{"formula": "clean NiAl(110) surface", "case": "ordered monolayer of the alkyne C14H26 (R-C≡CH → RCC* + ½ H2, R = dodecyl), packing density 4.33 molecules/nm², 1 per supercell", "xc": "r2SCAN+rVV10 on rev-vdW-DF2 geometries", "remark": "this kind of calculation missed its lab check; such changes were mostly too negative", "WF shift vs. uncoated substrate [eV]": -1.50}
{"formula": "bare InAs(110)", "case": "C atom (in C2H6N; bonded to 3 H and N; one of 2 alike) of the adsorbed product of the step Hf(NMe2)4 → Hf(NMe2)3* + NMe2*, coverage 0.64 per nm²", "xc": "r2SCAN ΔSCF on r2SCAN+rVV10 geometries", "remark": "its lab check passed, but had no case like this; the product may have lower forms", "E_B(C 1s) (adsorbate-free surface E_vac = 0, calibrated to one experimental line) [eV]": 289.40}
{"formula": "hydroxylated m-HfO₂(1̄11) slab with 2.3 singly coordinated and 2.3 bridge-bonded OH groups per nm² of surface", "case": "I atom (in I3Si; bonded to Si; one of 2 alike) of reacted SiI4 (split into I3Si (on Hf and O) and I (on Hf)), θ = 0.76 nm⁻²", "xc": "HSE06 ΔSCF on r2SCAN+rVV10 geometries", "remark": "not checked against measurements; other products may be lower", "I 3d5/2 XPS chemical shift referenced to the I atom bonded to Si in the free SiI₄ molecule [eV]": -0.93}
{"formula": "amorphous In-Zn oxide (In:Zn = 1:3)", "case": "O atom (bonded to 1 In and 3 Zn at 1.98 to 2.27 Å), defect-free, quenched sample 5", "xc": "r²SCAN", "remark": "such values missed their lab check; a learned potential made the glass", "nuclear quadrupole coupling constant C_Q of ¹⁷O [MHz]": -2.23, "η_Q": 0.17}